Computed values

a Si vacancy near the interface of nitrided SiO2 on 4H-SiC(11-20) (2.2 Å deep in the 4H-SiC, measured from interface 1) was studied in hybrid DFT (HSE06) (remark: one site in one model; a metastable level; the defect moves or rebonds away from this site; includes a wider rearrangement of the stack; a broken-symmetry spin state; this method missed its lab check), where its thermodynamic charge-state transition energy (0/-1) measured from the valence band top of 4H-SiC equals 2.48 eV.
B-substituted AlN in the rocksalt structure (B cation-site fraction 16.7%) (zero pressure, one Al40B8N48 SQS) was studied in r2SCAN+rVV10, where its average Bader charge per Al atom equals 2.54 e, its average Bader charge per B atom equals 2.26 e and its average Bader charge per N atom equals -2.49 e.
Within harmonic transition-state theory on RPBE//rev-vdW-DF2, Mo(CO)6* → Mo(CO)5* + CO* on the Si-terminated (10-11) surface of hexagonal MoSi2 (remark: the reactant is unbound in this method, so this means little) is found to have a base-10 logarithm of the forward reaction rate constant in s⁻¹ at 200 °C of -2.9, a base-10 logarithm of the forward reaction rate constant in s⁻¹ at 300 °C of -0.4 and a base-10 logarithm of the forward reaction rate constant in s⁻¹ at 400 °C of 1.4.
Within HSE06-D3(BJ)//r2SCAN+rVV10, the reaction H2(g) + CH3* → H* + CH4(g) (exchange with a surface group; the molecule's H atom bonds to the surface group's C atom, and the rest of the molecule stays on the surface) at a surface Ga atom on otherwise H-covered GaN(0001) (H on three top atoms in four, a neighbouring Ga bears H, 1.05 nm² cell) (remark: not checked against measurements) is found to have a binding energy before reaction (negative if bound) of -0.24 eV, a reaction energy from separated reactants to separated products of -0.14 eV, a reaction energy from separated reactants to adsorbed products, before desorption of -0.50 eV and a desorption energy of the gaseous product of 0.36 eV.
the gas-phase dissociative ionization e⁻ + n-C3F7OCH3 → CH3OCF2CFCF3 + F⁺ + 2 e⁻ (parent molecule: heptafluoropropyl methyl ether) was studied in ωB97M-V//ωB97X-D3(BJ), where its 0 K thermochemical limit for the reaction equals 22.44 eV.
Within r2SCAN+rVV10, HfO2:Bi (Pca2₁, 12.5% cation-site substitution, 3.12% of O sites vacant for charge balance) (zero pressure, one Hf28Bi4O62 SQS) is found to have a volume per cation of 34.38 Å3 and a mean polar displacement of the anions from their fluorite sites of 0.248 Å.
complex of one oxygen vacancy and 2 hydrogen atoms near the a-HfO2/a-SiO2 interface (0.3 Å deep in a-HfO2, measured from interface 1) was studied in hybrid DFT (HSE06) (remark: one site in one model; the passivant doesn't stay bonded at the defect; a nearby site is lower; a lower state of another sort isn't counted; an unsure charge correction; this method missed its lab check), where its (+4/+2) charge transition level above the a-HfO2 VBM equals 2.33 eV.
The reaction O-[C4H12NSi]* + MoCl5 → O-MoCl4* + [C4H12NSi]Cl at a full inhibitor layer of bis(dimethylamino)dimethylsilane (bound by SiMe2(NMe2)2 + H* → SiC4H12N* + C2H7N; 0.7 per nm²) on methylated amorphous SiO2 (a model of SiOCH), with 2.8 Si-CH3 and 1.4 OH per nm² (1.45 nm² cell) was studied in rev-vdW-DF2//r2SCAN+rVV10 (remark: not checked against measurements; one patch of a glass that a learned potential made; the adsorbed precursor is ionized, so this holds only at about one per cell; the slab may have a lower form), where its E_TS − E_IS, with the adsorbed state as initial state (IS) equals 2.76 eV.
Within transition-state theory on ωB97M-V//r2SCAN+rVV10, the reaction [C6H4N3]* + Mo(CO)6 → [C6H4N3]Mo(CO)5* + CO at a full inhibitor layer of benzotriazole (bound by benzotriazole + OH* → C6H4N3* + H2O; 3.6 per nm²) on non-crystalline Al2O3 with 7.2 surface OH groups per square nanometer (supercell area 1.11 nm², p_gas = 10 Pa) (remark: not checked against measurements; one patch of a glass that a learned potential made; the slab has a lower form; with estimated vibrations) is found to have an Arrhenius activation energy of the surface reaction starting from the adsorbed state at 250 °C of 1.66 eV, a log10[k(250 °C)/s⁻¹] for the adsorbed precursor state reacting of -3.7, a log k_b (base 10, backward reaction, s⁻¹) at 250 °C of 3.1 and a base-10 logarithm of the reactive sticking coefficient, 250 °C of -14.8.
Ca-alloyed BaTiO3 perovskite with 2 Ca on the Ba sublattice per 8 formula units (single SQS realization in space group P4mm, no external stress, a ≤ b ≤ c in the pseudocubic frame) was studied in r2SCAN+rVV10 (remark: not checked against measurements), where its lattice parameter along the a axis equals 3.930 Å, its unit cell parameter b equals 3.930 Å, its unit-cell dimension c equals 4.048 Å and its V per formula unit equals 62.53 Å3.
Within RPBE ΔSCF on r2SCAN+rVV10 geometries, an O atom (bonded to Al and 2 Ru of the surface; one of 3 alike) of reacted O3 (split into 3 × O (on Al and Ru)) on clean RuAl(110) surface (surface coverage 1.00 nm⁻²) (remark: its lab check passed, but had no case like this; other products may be lower) is found to have an O 1s binding energy (referenced to the Fermi level, calibrated to one measured line) of 529.78 eV.
Ir(CH2CHCH2)2(CH2CCH2)* dissociation into Ir(CH2CHCH2)2* and CH2CCH2* on Ir(111) was studied in optB88-vdW//rev-vdW-DF2 (remark: the same calculation in rev-vdW-DF2 missed its lab check; only an estimate, as no saddle converged; further bonds break past the saddle), where its activation energy from the adsorbed reactant equals 0.05 eV.
Within hybrid DFT (HSE06), manganese at the zirconium position (MnZr) in m-ZrO2 (lowest-energy structure taken separately for each charge) (remark: not checked against measurements) is found to have a relaxation volume at charge -2, Fermi level at the top of the valence band of 3.1 Å3 and a V_rel (q = -2, E_F = CBM) of 4.3 Å3.
a 5-layer stack of WS2 in AbA BcB CbC AcA CbC stacking (sites lettered from the bottom, anions in capitals) was studied in r2SCAN+rVV10, where its interlayer spacing between layers 1 and 2 from the bottom (nearest atomic planes) equals 3.129 Å, its interlayer spacing between layers 2 and 3 from the bottom (nearest atomic planes) equals 3.127 Å, its interlayer spacing between layers 3 and 4 from the bottom (nearest atomic planes) equals 3.120 Å and its interlayer spacing between layers 4 and 5 from the bottom (nearest atomic planes) equals 3.129 Å.
Within PBEsol (partly with r2SCAN force constants) + T-matrix and Boltzmann transport, aluminum at the gallium position (AlGa) in GaSb (charge state 0, 1×10²⁰ defects per cm³) (remark: the same calculation in r2SCAN missed its lab check; the host's gap nearly or wholly closes in this functional) is found to have an average phonon-defect scattering rate at 0.5 THz of 0.0092 ns⁻¹, an average phonon-defect scattering rate at 1 THz of 0.22 ns⁻¹, an average phonon-defect scattering rate at 1.5 THz of 4.8 ns⁻¹, an average phonon-defect scattering rate at 2 THz of 11 ns⁻¹ and an average phonon-defect scattering rate at 3 THz of 1.6 ns⁻¹.
the gas-phase reaction CdMe2 + HF → CdMeF + CH4 was studied in CCSD(T)//PBE0-D3(BJ) (remark: not checked against measurements; the barrier from the reactants' complex may be much higher), where its Δ‡H (one step, 298 K, from separated reactants) equals 47.6 kJ/mol.
Within r2SCAN+rVV10, one Pd atom on free-standing monolayer h-BN with a six-atom hole (one ring) whose 6 rim atoms each carry one H (as adsorbed) (remark: this method missed its lab check) is found to have an atom–sheet distance, measured from the sheet's mid-plane of 0.48 Å.
Within DFT (PBEsol), the Ta adatom on the Si/Ta-terminated (101) surface of CuAl2-type Ta2Si (most stable bulk-truncated termination) (remark: the same calculation in r2SCAN missed its lab check on pure metals' adatoms; its lowest form is Ta on Si's site plus Si adatom; this ideal face wouldn't be stable in equilibrium) is found to have an activation energy for migration along [-1-11] of 1.46 eV, a total activation energy of diffusion (E_form + E_mig) in the [-1-11] direction, stoichiometric crystal at 300 °C of 1.72 eV and a diffusion barrier along [-1-11] measured from the lowest-energy metastable state on the pathway of 1.27 eV.
The reaction C3H9OSi* + H2O → C3H10OSi + OH* at a full inhibitor layer of (dimethylamino)trimethylsilane (bound by SiMe3(NMe2) + H* → SiC3H9* + C2H7N; 3.4 per nm²) on non-crystalline TiO2 with 4.1 surface OH groups per square nanometer (1.46 nm² supercell) was studied in HSE06-D3(BJ)//r2SCAN+rVV10 (remark: r2SCAN+rVV10 missed its lab check on layers' densities and losses; one patch of a glass that a learned potential made), where its E_TS − E_IS, with the adsorbed state as initial state (IS) equals 0.86 eV, its saddle-point energy relative to the isolated reactants equals 0.47 eV, its E(adsorbed products) − E(separated reactants) equals 0.37 eV, its reaction energy from the separated reactants to the separated products equals 0.81 eV and its desorption energy of the gaseous by-product equals 0.44 eV.
Within r2SCAN-D4//ωB97X-D3(BJ), the gas-phase dissociation Ni(MeCp) → Ni + MeCp (remark: not checked against measurements; an electronic state is unsure) is found to have a D_0 of 2.62 eV.
The recoil ejection of O from the surface of clean W(110) surface after addition of 3.5 O/nm² (7.79 eV primary knock-on atom O in the topmost position, 3 O–W bonds to the slab, directed along the normal toward vacuum, 0.85 nm² cell, 0 K, one simulation) was studied in r2SCAN molecular dynamics, where its normal kinetic energy of the O atom at 5.76 fs equals 6.14 eV, its normal kinetic energy of the O atom at 12.8 fs equals 3.35 eV, its normal kinetic energy of the O atom at 22.95 fs equals 1.53 eV, its normal kinetic energy of the O atom at 34.67 fs equals 0.90 eV, its normal kinetic energy of the O atom at 52.25 fs equals 0.56 eV and its normal kinetic energy of the O atom at 73.25 fs equals 0.40 eV.
the transition state of the first step of aqueous silicon–nitrogen bond cleavage by HF2⁻ in the silicon nitride model compound Si(NH2)3–NHSiH3 (3 further explicit waters, etchant at 1 mol/L, associative path; at this point: Si-F forms) was studied in ωB97M-V/SMD//B3LYP-D4, where its WBI of the Si–N bond to the leaving group equals 0.81, its central Si atomic charge (IAO) equals 1.75 e, its IAO-derived partial atomic charge on the N being displaced equals -1.18 e and its Si-F WBO (bond being formed) equals 0.13.
Within scalar-relativistic r2SCAN, an isolated pair of neutral Cu and Ga atoms (lowest electronic state found, spin-unrestricted) is found to have a ⟨S²⟩ at 0.6 Å of 2.01, a ⟨S²⟩ at 0.7 Å of 2.01, a ⟨S²⟩ at 0.8 Å of 2.01, a ⟨S²⟩ at 0.9 Å of 2.03, a ⟨S²⟩ at 1 Å of 2.24 and a ⟨S²⟩ at 1.1 Å of 2.01.
The recoil ejection of H from the surface of Si0.5Ge0.5(100), with OH on each dimer's Si and H on its Ge, on alternate sides of the row (1.22 nm² slab at 0 K, outermost H launched along the outward normal, 1 bond to substrate O) was studied in r2SCAN molecular dynamics (remark: not checked against measurements; from the kinematics of one elastic head-on hit from behind, so not a sputtering threshold), where its minimum He projectile energy E_min for the threshold recoil equals 7.94 eV, its minimum Ne projectile energy E_min for the threshold recoil equals 28.2 eV, its minimum Ar projectile energy E_min for the threshold recoil equals 53.1 eV, its minimum Kr projectile energy E_min for the threshold recoil equals 109 eV, its minimum Xe projectile energy E_min for the threshold recoil equals 169 eV and its incident e⁻ energy at the onset of ejection by direct momentum transfer equals 2.34 keV.